DFT results

At the PBEsol level, the (110) surface of LiPd2Cu (Fm-3m) (10.6 Å film) (remark: doubtful: it includes the strain energy of another functional's geometry) shows a surface energy σ of 1.44 J/m^2.